Simulation summary

Formula; Functional; r(Ti–H) for the bond formed in the first product [angstrom]; Mayer bond order (MBO) of the newly formed Ti–H bond in the first product; Hirshfeld charge of Ti in the first product [e]
ligand-exchange pathway from TiCl4 + BH3 to TiHCl3 + BH2Cl in the gas phase; ωB97X-D3(BJ); 1.65; 0.97; 0.44